an intermediate of the gas-phase protolysis Ru(Me-amd)2(CO)2 + HI → Ru(Me-amd)I(CO)2 + HMe-amd (singlet, whose only reacting bonds are the old Ru-N and the new H-N; HMe-amd: N,N'-dimethylacetamidine, Me-amd: N,N'-dimethylacetamidinate) was studied in ωB97X-D3(BJ), where its H-N bond distance (bond that forms during the reaction) equals 1.06 Å and its Mayer bond order (MBO) of the H–N bond created during the reaction equals 0.77.

the reactant complex of the gas-phase protolysis Sc(N(CH3)2)3 + CH3OH → Sc(N(CH3)2)2(CH3O) + HN(CH3)2 (singlet) was studied in ωB97X-D3(BJ), where its H-N bond distance (bond that forms during the reaction) equals 2.72 Å and its Mayer bond order (MBO) of the H–N bond created during the reaction equals 0.00.

Within ωB97X-D3(BJ), the transition state of the gas-phase protolysis W((CH3)3CN)2(N(CH3)2)2 + N2H4 → W((CH3)3CN)2(N(CH3)2)(NH2NH) + HN(CH3)2 (singlet path) is found to have a length of the developing hydrogen–nitrogen bond of 1.30 Å and a Mayer bond order between the bond-forming H and N atoms of 0.44.

Within ωB97X-D3(BJ), the product complex of the gas-phase reaction Mo((CH3)3CN)2(N(CH3)2)2 + SiH3OH → Mo((CH3)3CN)2(N(CH3)2)(OSiH3) + HN(CH3)2 (singlet; second reactant: a molecular model of a lone silanol, in its smallest model; surface modeled: silica) is found to have a H-N bond distance (bond that forms during the reaction) of 1.01 Å and a Mayer bond order (MBO) of the H–N bond created during the reaction of 0.93.